Calculated properties

| Crystal | Symmetry | Case | Method | Remark | Result |
|---|---|---|---|---|---|
| O6Sr2TiZr | I4/m, no. 87 | neutral V_Sr, 40-atom simulation cell | r²SCAN+D3(BJ) | doubtful | net spin moment of the cell 1.991 μB |
| Mo2SSe7W2 | Cm, no. 8 | substitutional vanadium impurity at the Mo site (site 2 of 2), dopant: V, 12.5% | PBE+D3(BJ) | doubtful | net spin moment of the cell 0.163 μB; largest spin moment on one atom 0.038 μB |
| Yb | Fm-3m, no. 225 | neutral Yb_i, 27-atom simulation cell | DFT (PBEsol) | doubtful; 4f moments left out | net spin moment of the cell 2.756 μB; largest spin moment on one atom 0.400 μB |
| Cu2CoSnS4 | I-42m | Fe substituting for Co, 1 in 4 | DFT (PBEsol) | - | net spin moment of the cell 0.994 μB; largest spin moment on one atom 2.815 μB |
| β-Y2Si2O7 | C2/m | neutral Y interstitial, 33-atom cell | revPBE | - | net spin moment of the cell 1 μB; largest spin moment on one atom 0.173 μB |
| O5Ta2 | Cmmm, no. 65 | Sn_Ta, 1/8 substitution | DFT (PBEsol) | doubtful | net spin moment of the cell 0.062 μB; largest spin moment on one atom 0.004 μB |
| GaInSeTe | P3m1, no. 156 | Ge_Ga (next to 1 In and 3 Te), 1/8 substitution | revPBE+D3(BJ) | doubtful: the moment doesn't fit the electron count, so bands are partly filled on this k-mesh | net spin moment of the cell 0.556 μB; largest spin moment on one atom 0.074 μB |
| β-GaSe | - | Sb_Se, 1/16 substitution | PBE+D3(BJ) | doubtful | net spin moment of the cell 0.130 μB; largest spin moment on one atom 0.020 μB |
| Al2PSb | P-4m2, no. 115 | neutral Al_Sb, 32-atom simulation cell | revTPSS | - | net spin moment of the cell 1.976 μB; largest spin moment on one atom 0.143 μB |
| O8Ti3V | Cmmm, no. 65 | neutral v_Ti (site 1 of 2), 24-atom simulation cell | r2SCAN meta-GGA | - | net spin moment of the cell 1.901 μB; largest spin moment on one atom 0.320 μB |
| wurtzite AlAs | P63mc | Sn substituting for Al, 1 in 24 | DFT-LDA | doubtful | net spin moment of the cell 0.000 μB; largest spin moment on one atom 0.000 μB |
| In4AlP5 | Cm | neutral P vacancy (site 2 of 5), 30-atom cell | HSE06 hybrid DFT | doubtful | net spin moment of the cell 0.500 μB; largest spin moment on one atom 0.052 μB |
| InAlPAs | P3m1 | neutral In-on-P antisite (next to 4 In), 36-atom cell | DFT (PBEsol) | doubtful: the moment doesn't fit the electron count, so bands are partly filled on this k-mesh | net spin moment of the cell 0.667 μB; largest spin moment on one atom 0.091 μB |
| Co3O4 | Fd-3m, no. 227 | neutral N_i, 28-atom simulation cell | DFT (PBEsol) | doubtful: the moment doesn't fit the electron count, so bands are partly filled on this k-mesh | net spin moment of the cell 0.785 μB; largest spin moment on one atom 2.169 μB |
| B1 ClLi | - | neutral V_Cl, 32-atom simulation cell | PBEsol+D3(BJ) | - | net spin moment of the cell 1 μB; largest spin moment on one atom 0.023 μB |
| sillimanite (Al2O5Si) | - | Cd_Al (6-fold site), 1/8 substitution | DFT (PBE) | doubtful | net spin moment of the cell 0.490 μB; largest spin moment on one atom 0.067 μB |
| B2 CuPd | Pm-3m, no. 221 | Mn_Cu, 1/16 substitution | DFT (PBEsol) | - | net spin moment of the cell 4.561 μB; largest spin moment on one atom 3.726 μB |
| CaCsH3 | R-3m, no. 166 | neutral V_Cs, -1% biaxial strain in the (111) plane of the ordered structure, 45-atom supercell | revTPSS | doubtful | net spin moment of the cell 0.999 μB |
| wurtzite BN | - | S_N, 1/36 substitution | r²SCAN+rVV10 | doubtful: the moment doesn't fit the electron count, so bands are partly filled on this k-mesh | net spin moment of the cell 0.778 μB; largest spin moment on one atom 0.038 μB |
| normal spinel O4SnZn2 | Fd-3m, no. 227 | neutral V_Sn, 28-atom simulation cell | DFT (PBE) | doubtful | net spin moment of the cell 4.002 μB |
| Cd3S4Se2Zn3 | P3m1, no. 156 | Al_Cd (site 2 of 3), 1/9 substitution | DFT-LDA | doubtful | net spin moment of the cell 0.000 μB; largest spin moment on one atom 0.000 μB |
| Ge3N4 | I-43d, no. 220 | C_N, 1/16 substitution | DFT (PBEsol) | - | net spin moment of the cell 1 μB; largest spin moment on one atom 0.398 μB |
| GeRb2S3 | C2/m, no. 12 | Br_S (site 1 of 3), dopant: Br, 16.7% | DFT (PBE) | - | net spin moment of the cell 1 μB; largest spin moment on one atom 0.232 μB |
| S4SeTeZn6 | P3m1, no. 156 | Al_Zn (site 5 of 6), dopant: Al, 16.7% | DFT (PBEsol) | doubtful | net spin moment of the cell 0.210 μB; largest spin moment on one atom 0.031 μB |
| MoSTe | P-3m1, no. 164 | neutral V_Te, -0.8% biaxial strain in the (0001) plane of the ordered structure, 24-atom supercell | B3LYP | doubtful | net spin moment of the cell 0.500 μB; largest spin moment on one atom 0.191 μB |
| MoO6W | P4mm, no. 99 | substitutional vanadium impurity at the W site, 1/4 substitution | LDA+U | doubtful | net spin moment of the cell 0.021 μB; largest spin moment on one atom 0.002 μB |
| CdClHO | P63mc, no. 186 | Ag_Cd, 1/8 substitution | PBE+D3 | - | net spin moment of the cell 1 μB; largest spin moment on one atom 0.390 μB |
| SiGeO4 | Pnc2 | V substituting for Ge, 1 in 4 | DFT (PBE) | - | net spin moment of the cell 1 μB; largest spin moment on one atom 0.968 μB |
| NaCoCl3 | Cmcm | Pb substituting for Na, 1 in 6 | DFT-LDA | - | net spin moment of the cell 17 μB; largest spin moment on one atom 2.310 μB |
| GeN4Si2 | P21/m, no. 11 | Sb_Ge, 1/4 substitution | B3LYP | doubtful | net spin moment of the cell 0.500 μB; largest spin moment on one atom 0.098 μB |
| willemite-II N4Si3 | I-43d, no. 220 | neutral V_Si, 28-atom simulation cell | DFT (PBE) | - | net spin moment of the cell 4 μB; largest spin moment on one atom 0.742 μB |
| CdTe2Zn | P-4m2, no. 115 | Bi_Cd, dopant: Bi, 12.5% | r2SCAN meta-GGA | doubtful: the moment doesn't fit the electron count, so bands are partly filled on this k-mesh | net spin moment of the cell 0.750 μB; largest spin moment on one atom 0.191 μB |